tetragonal AgGaS2, platinum atom occupying a silver lattice site (Pt_{Ag}), 25% Pt by HSE06 -> calculated widest gap in the density of states around EF 1.137 eV, calculated HOMO-LUMO gap 1.137 eV, total magnetization of the cell 1 Bohr magnetons, largest local magnetic moment (spin contribution) 0.588 Bohr magnetons; vs expt.: undoped AgGaS2 (I-42d): band gap = 2.76 eV (298 K)
Li6Ta6O17N (P1) by AM05 -> calculated widest gap in the density of states around EF 3.215 eV, calculated HOMO-LUMO gap 0.377 eV
CuHgSI (Pna21), neutral copper on the sulfur site (Cu_{S}), 32-atom cell by DD-RSH-CAM (remark: doubtful) -> calculated widest gap in the density of states around EF 0.772 eV
CsPO2H2 (Pnma), silicon atom occupying a phosphorus lattice site (Si_{P}), 1 in 8 by r2SCAN+rVV10 -> calculated widest gap in the density of states around EF 5.038 eV, calculated HOMO-LUMO gap 0.643 eV
half-Heusler ScRhTe, platinum atom occupying a rhodium lattice site (Pt_{Rh}), 1 in 8 by HSE06 -> calculated widest gap in the density of states around EF 0.490 eV, calculated HOMO-LUMO gap 0.000 eV
LaNiO6At (P312), neutral astatine self-interstitial (At_{i}), 27-atom cell by HSE06 (remark: doubtful: a hybrid seldom loses a moment, so this one has probably kept a false state from its start) -> calculated widest gap in the density of states around EF 0.918 eV, calculated HOMO-LUMO gap 0.000 eV, total magnetization of the cell 0.000 Bohr magnetons, largest local magnetic moment (spin contribution) 0.000 Bohr magnetons
Ba7Tl13ZnS14 (R3) by HSE06 -> calculated widest gap in the density of states around EF 0.905 eV, calculated HOMO-LUMO gap 0.697 eV, largest local magnetic moment (spin contribution) 0.091 Bohr magnetons
K2ZnO2 (Ibam), Ba substituting for K, 1 in 12 by HSE06 -> calculated widest gap in the density of states around EF 3.181 eV, calculated HOMO-LUMO gap 0.000 eV